interface between Os and ZnSe(001); r2SCAN with HSE06 band edges (remark: this method failed a lab check: a barrier's change between two contacts on one III–V crystal; this method failed a lab check: a barrier's change between two nitrides or other such compounds on Si or Ge); electron barrier: 1.64 eV; hole barrier: 0.646 eV
WC-type NbN; r2SCAN meta-GGA; energy given off on taking up solid Ni: 0.00 eV per Ni atom; mass that the first step takes up as Ni: 0.0 %
NaF(100)/MgH2(100) stack; r2SCAN+rVV10 with HSE06 band edges; valence offset (film less substrate): -2.80 eV; conduction offset (film less substrate): 1.15 eV
BiOBr(001)/Sr2Ta2O7(010) stack; r2SCAN+rVV10 with HSE06 band edges; valence offset (film less substrate): -0.327 eV; conduction offset (film less substrate): -1.89 eV